Calculated properties

| Crystal | Symmetry | Functional | Remark | Enthalpy of formation [eV atom⁻¹] | lab value |
|---|---|---|---|---|---|
| Bi3SbSe3Te3 | R3m | PET-OMat-S+D3(BJ) (machine-learned potential) | - | -0.28 | - |
| alpha-quartz-type gallium orthoarsenate | P3₁21, #152 | PBE | doubtful: it includes the strain energy of another functional's geometry | -1.38 | formation enthalpy -240.6 kcal/mol, or -1.739 eV/atom (298 K) |